| formula | method | remark | result |
|---|---|---|---|
| single Ag adatom on a free-standing pristine 1T-TiS2 monolayer | r2SCAN+rVV10 | not checked against measurements | cross-layer diffusion barrier starting at the landing site 2.87 eV |
| one Ti atom on free-standing monolayer 1H-WS2 with two S vacancies, one in each face and as close as they can be | RPBE on r2SCAN+rVV10 geometries | not checked against measurements | cross-layer diffusion barrier starting at the landing site 4.64 eV |
| one Cr adatom on free-standing graphene with an isolated C vacancy at a biaxial tensile strain of 6% | rev-vdW-DF2 on r2SCAN+rVV10 geometries | not checked against measurements; leaving the opening costs more | cross-layer diffusion barrier starting at the landing site 1.09 eV |
| one calcium atom on free-standing monolayer 1H-WSe2 with one tungsten vacancy | RPBE on r2SCAN+rVV10 geometries | not checked against measurements; a trap on the path costs more to leave; from below, a trap on the path costs more to leave; assumes that the spin changes freely; leaving the opening costs more | penetration barrier from above, relative to the landing site 0.57 eV; through-sheet diffusion barrier from below, starting at the landing site 0.57 eV |
| one Ti atom on free-standing graphene with a Stone-Wales defect | HSE06+rVV10 on r2SCAN+rVV10 geometries | not checked against measurements | cross-layer diffusion barrier starting at the landing site 3.58 eV |
| single Cu adatom on a free-standing pristine 1T-ZrS2 monolayer | rev-vdW-DF2 on r2SCAN+rVV10 geometries | not checked against measurements; may not be converged | cross-layer diffusion barrier starting at the landing site 2.32 eV |
| one Au atom on free-standing monolayer h-BN with a single N vacancy | HSE06+rVV10 on r2SCAN+rVV10 geometries | not checked against measurements | penetration barrier from above, relative to the landing site 3.53 eV; through-sheet diffusion barrier from below, starting at the landing site 3.55 eV |
| isolated Cd atom on suspended single-layer h-BN containing a hexavacancy (one hexagonal ring removed) | r2SCAN+rVV10 | not checked against measurements; the atom falls into the opening, which then holds it; leaving the opening costs more | cross-layer diffusion barrier starting at the landing site 0.00 eV |
| one Ga atom on free-standing monolayer 1T-PtS2 with one S vacancy in the upper face | HSE06+rVV10 on r2SCAN+rVV10 geometries | not checked against measurements; a trap on the path costs more to leave; from below, a trap on the path costs more to leave | penetration barrier from above, relative to the landing site 1.39 eV; through-sheet diffusion barrier from below, starting at the landing site 1.08 eV |
| one K atom on unsupported monolayer h-BN with a hole formed by removing one N and its three neighbours, its 6 rim atoms replaced with O | HSE06+rVV10 on r2SCAN+rVV10 geometries | not checked against measurements; leaving the opening costs more | cross-layer diffusion barrier starting at the landing site 0.15 eV |
| one Sn atom on a free-standing 1H-MoSe2 monolayer with an Se tetravacancy, two adjacent sites vacant in both the top and bottom faces | r2SCAN+rVV10 | not checked against measurements; leaving the opening costs more | cross-layer diffusion barrier starting at the landing site 1.44 eV |
| one gold atom on free-standing monolayer 1H-MoS2 with one molybdenum vacancy | HSE06+rVV10 on r2SCAN+rVV10 geometries | not checked against measurements; leaving the opening costs more | cross-layer diffusion barrier starting at the landing site 0.09 eV; penetration barrier through the sheet from the most stable site 0.35 eV |
| one Nb atom on free-standing graphene with a single C vacancy whose 3 rim atoms are replaced by N | rev-vdW-DF2 on r2SCAN+rVV10 geometries | not checked against measurements; the saddle is unconfirmed; leaving the opening costs more | cross-layer diffusion barrier starting at the landing site 2.53 eV |
| single Mo atom on a freestanding h-BN sheet, one layer thick, with one N atom removed | HSE06+rVV10 on r2SCAN+rVV10 geometries | not checked against measurements; assumes that the spin changes freely | penetration barrier from above, relative to the landing site 3.30 eV; through-sheet diffusion barrier from below, starting at the landing site 3.30 eV |
| one Pb atom on free-standing graphene with a divacancy whose 4 rim atoms each carry one H | r2SCAN+rVV10 | not checked against measurements | cross-layer diffusion barrier starting at the landing site 3.93 eV; penetration barrier through the sheet from the most stable site 4.00 eV |
| lone platinum atom on a free-standing one-layer 1T-PtS2 membrane with two S vacancies, one in each face and as near each other as possible | RPBE on r2SCAN+rVV10 geometries | not checked against measurements; the empty opening is metastable | cross-layer diffusion barrier starting at the landing site 2.19 eV |
| one yttrium atom on an unsupported 1T-phase PtSe2 monolayer with one selenium vacancy on the upper side | RPBE on r2SCAN+rVV10 geometries | not checked against measurements; from below, a trap on the path costs more to leave; leaving the opening costs more | penetration barrier from above, relative to the landing site 1.46 eV; through-sheet diffusion barrier from below, starting at the landing site 0.29 eV |
| Co adatom on freestanding h-BN (monolayer) with a four-atom pore, made by removing one N and its three neighbours, with each of the 6 rim atoms capped by a single H | RPBE on r2SCAN+rVV10 geometries | not checked against measurements | cross-layer diffusion barrier starting at the landing site 0.72 eV |
| single Rh atom on freestanding graphene with an alternating N/O-substituted divacancy of 4 rim atoms | RPBE on r2SCAN+rVV10 geometries | not checked against measurements; a trap on the path costs more to leave; leaving the opening costs more; this method shows no barrier at that structure | cross-layer diffusion barrier starting at the landing site -0.06 eV |
| one Ag atom on free-standing monolayer 1H-MoS2 with two S vacancies, one in each face and as close as they can be, at 4% biaxial tension | RPBE on r2SCAN+rVV10 geometries | not checked against measurements; assumes that the spin changes freely | cross-layer diffusion barrier starting at the landing site 2.00 eV |
| one copper atom on an unsupported 1T-phase HfSe2 monolayer with one selenium vacancy on the upper side | RPBE on r2SCAN+rVV10 geometries | not checked against measurements | penetration barrier from above, relative to the landing site 1.26 eV; through-sheet diffusion barrier from below, starting at the landing site 0.55 eV |
| one Cu atom on free-standing pristine monolayer 1T-PtSe2 | rev-vdW-DF2 on r2SCAN+rVV10 geometries | not checked against measurements | cross-layer diffusion barrier starting at the landing site 1.26 eV; penetration barrier through the sheet from the most stable site 1.28 eV |
| one Mn atom on a free-standing trigonal-prismatic (1H) MoTe2 monolayer missing one Te atom from its upper face | rev-vdW-DF2 on r2SCAN+rVV10 geometries | not checked against measurements; the path didn't fully converge; assumes that the spin changes freely; leaving the opening costs more | penetration barrier from above, relative to the landing site 1.38 eV; through-sheet diffusion barrier from below, starting at the landing site 1.38 eV |
| one Sn atom on free-standing monolayer 1T-HfS2 with two S vacancies, one in each face and as close as they can be | rev-vdW-DF2 on r2SCAN+rVV10 geometries | not checked against measurements; may not be converged; assumes that the spin changes freely; leaving the opening costs more | cross-layer diffusion barrier starting at the landing site 0.87 eV |